DFT results

| crystal | symmetry | case | functional | remark | result |
|---|---|---|---|---|---|
| IrCuC4 | Cmmm | - | N12 | - | formation energy per atom 2.3 eV/atom |
| DyNaO$_2$ | R$\bar{3}$m, no. 166 | - | OFR2 | - | magnetization M 1.2 μB per atom |
| Pb$_3$Zn$_4$Se$_3$Te$_4$ | R3m, no. 160 | - | DFT-r2SCAN | - | volume per atom 32 Å3/atom |
| VAu$_2$BaSe$_4$ | I222, no. 23 | spin-polarized, FM | DFT-r2SCAN | doubtful: it includes the strain energy of another functional's geometry | formation energy per atom -0.9 eV/atom |
| RbLiCoSe2 | I-4m2 | - | DFT-HSE06 | not the ground state | magnetization M 0.6 μB per atom |
| Cu$_2$Co$_3$Ba | P6/mmm, no. 191 | - | DFT-PBEsol | without LO-TO splitting | highest optical phonon frequency at Γ 268 cm-1 |
| In$_5$Ru$_6$P | Immm, no. 71 | - | DFT-PBEsol | - | volume per atom 16 Å3/atom |
| Ti$_3$Se$_5$ | C2/c, no. 15 | +1.2% uniaxial deformation along [010] | DFT-r2SCAN | - | unit-cell edge length a 12.21 Å; lattice parameter b 6.311 Å; cell length c 9.417 Å; calculated density 5.314 g cm⁻³; mean nearest-neighbor separation 2.522 Å; shortest Se–neighbor distance in the first coordination shell 2.499 Å |